DD-RSH-CAM run on cuprite Cu2O, substitutional P impurity at the O site (remark: this charge state isn't settled) finished: distance from the P atom to its nearest neighbour, Cu (charge +1) = 2.11 Å, displacement of the P atom from the lattice site (charge +1) = 0.21 Å, distance from the P atom to its nearest neighbour, Cu (charge 0) = 2.13 Å, displacement of the P atom from the lattice site (charge 0) = 0.42 Å, distance from the P atom to its nearest neighbour, Cu (charge -1) = 2.14 Å, displacement of the P atom from the lattice site (charge -1) = 0.27 Å